| Formula | System | Functional | Remark | Result |
|---|---|---|---|---|
| a free-standing (001) film of 8 cation layers cut from polar orthorhombic (Pca21) Hf0.5Zr0.5O2 | polar axis c, Hf and Zr in alternate planes, 1×2 cell, with 1 × (O²⁻ added on the positive face and O²⁻ taken off on the negative face) per 53 Å² cell | r²SCAN+rVV10 | not checked against measurements | surface stress along the 5.04 Å cell edge (tensile positive) 1.26 N/m; surface stress σs perpendicular to the 5.04 Å cell vector (negative if compressive) 1.09 N/m; magnitude of the surface shear stress along the 5.04 Å cell edge 0.01 N/m |
| gas-phase reaction Si(CH3)3(N(CH3)2) + cyclo[OSiH2OSiH2] → Si(CH3)3(OSiH2OSiH2N(CH3)2) | second reactant: a molecular model of a siloxane ring of two Si; surface modeled: silica | PW6B95-D3(BJ)//ωB97X-D3(BJ) | not checked against measurements | ΔH of reaction at 298 K -159.2 kJ/mol |